formula, space group, method, remark, net magnetic moment [μB per atom]
CaPd3, Pm-3m, r2SCAN, -, 0.00
LuAuSi, P-6m2, r2SCAN+rVV10, -, 0.00
TlCdAsS3, C2/m, r2SCAN+rVV10, -, 0.00
NaLaSiSe4, Ama2, r2SCAN+rVV10, -, 0.00
LiCuTiF6, P312, r2SCAN, -, 0.00
HgCrO2F4, C2, r2SCAN+rVV10, -, 0.00
ThNiC2, Amm2, r2SCAN, -, 0.00
Cu2BeS2, P41212, r2SCAN, -, 0.00
Ag2S, Cmcm, r2SCAN, -, 0.00
W2Os2Pt, Cmcm, r2SCAN, -, 0.00
3R-MoS2, R3m, r2SCAN+D4, -, 0.00
CeNiSn, Pnma, r2SCAN, the magnetic order is undecided, 0.00
LiAl3B2O8, P21/c, r2SCAN, -, 0.00
B2 thallium monochloride, -, r2SCAN+rVV10, -, 0.00
Np3Sn5Si2, Cmmm, r2SCAN, -, 0.00
LaOs2B2, Fddd, PBEsol, -, 0.00